compound	system	method	remark	result
near-interfacial V_O defect with one H atom added, a-HfO2 on a-SiO2	1.2 Å deep in a-HfO2, measured from interface 1	TASK	one site in one model; a metastable level in HSE06; the glass itself may hold the carrier; the passivant doesn't stay bonded at the defect; the same calculation in HSE06 missed its lab check	transition level above valence band of amorphous HfO2 (+2/+1) 0.85 eV
interstitial H near the a-HfO2/a-Al2O3 interface	z = 0.8 Å into a-Al2O3 (z = 0 at interface 2), nearest bonded atoms 1 O at q = +1 and 2 Hf at q = -1	DFT-r2SCAN	one site in one model; a metastable level in HSE06; the H stays a proton, with its electrons on the stack's own atoms; not converged with the cell's size; a charge may be bound only by the small cell; the same calculation in HSE06 missed its lab check	transition level above valence band of amorphous HfO2 (0/-1) 0.96 eV